crystal  space group  theory  result
intermetallic WPd2Cu  P4/mmm, no. 123  r2SCAN  field gradient Vzz (W) 2.89 ×10²¹ V/m²; field gradient's asymmetry (W) 0.00; field gradient Vzz (Pd) 0.09 ×10²¹ V/m²; field gradient's asymmetry (Pd) 0.00; quadrupole coupling size (Pd) 1.46 MHz; highest NQR line (Pd) 0.438 MHz
BaDyCo4O7  Cmc21  r²SCAN+U  field gradient Vzz (Ba) -12.5 ×10²¹ V/m²; field gradient's asymmetry (Ba) 0.59; quadrupole coupling size (Ba) 71.1 MHz; highest NQR line (Ba) 37.6 MHz
VWB3 (vanadium tungsten boride)  Cmcm, no. 63  r2SCAN  field gradient Vzz (V) 1.64 ×10²¹ V/m²; field gradient's asymmetry (V) 0.32; quadrupole coupling size (V) 2.06 MHz; highest NQR line (V) 0.437 MHz; field gradient Vzz (W) -6.62 ×10²¹ V/m²; field gradient's asymmetry (W) 0.15
intermetallic Mn2Ni9Ga  P4/mmm, no. 123  r2SCAN  field gradient Vzz (Mn) 0.03 ×10²¹ V/m²; field gradient Vzz (Ga) 0.01 ×10²¹ V/m²
Mg4In5Al  P4/mmm  r2SCAN  field gradient Vzz (Al) -0.29 ×10²¹ V/m²; field gradient's asymmetry (Al) 0.00; quadrupole coupling size (Al) 1.04 MHz; highest NQR line (Al) 0.313 MHz
MoCoP (molybdenum cobalt phosphide)  Pnma, no. 62  r2SCAN  field gradient Vzz (Mo) -9.61 ×10²¹ V/m²; field gradient's asymmetry (Mo) 0.23; quadrupole coupling size (Mo) 5.11 MHz; highest NQR line (Mo) 1.52 MHz; field gradient Vzz (Co) -1.23 ×10²¹ V/m²; field gradient's asymmetry (Co) 0.65
LiAmF4 (lithium americium fluoride)  I41/a, no. 88  r2SCAN  field gradient Vzz (Li) 0.07 ×10²¹ V/m²; field gradient's asymmetry (Li) 0.00; quadrupole coupling size (Li) 0.068 MHz; highest NQR line (Li) 0.034 MHz; field gradient Vzz (F) -3.16 ×10²¹ V/m²; field gradient's asymmetry (F) 0.16
ordered TiTa0.8Nb0.2  C2/m, no. 12  r2SCAN  field gradient Vzz (Nb) 3.14 ×10²¹ V/m²; field gradient's asymmetry (Nb) 0.34; quadrupole coupling size (Nb) 24.3 MHz; highest NQR line (Nb) 4.01 MHz
Ce2Hf2O7 (cerium hafnium oxide)  Fd-3m, no. 227  r²SCAN+U  field gradient Vzz (Hf) 27.2 ×10²¹ V/m²; field gradient's asymmetry (Hf) 0.00; quadrupole coupling size (Hf) 2213 MHz; highest NQR line (Hf) 474 MHz
Y2HfSi2 (yttrium hafnium silicide)  P4/mbm, no. 127  r2SCAN  field gradient Vzz (Si) 2.72 ×10²¹ V/m²; field gradient's asymmetry (Si) 0.16
intermetallic Ti4Co5Zn  P4/mmm, no. 123  r2SCAN  field gradient Vzz (Zn) -2.07 ×10²¹ V/m²; field gradient's asymmetry (Zn) 0.00; quadrupole coupling size (Zn) 6.11 MHz; highest NQR line (Zn) 1.83 MHz
intermetallic ScNi3  Pm-3m, no. 221  r2SCAN  field gradient Vzz (Sc) 0.00 ×10²¹ V/m²; field gradient Vzz (Ni) -1.55 ×10²¹ V/m²; field gradient's asymmetry (Ni) 0.00; quadrupole coupling size (Ni) 6.09 MHz; highest NQR line (Ni) 3.04 MHz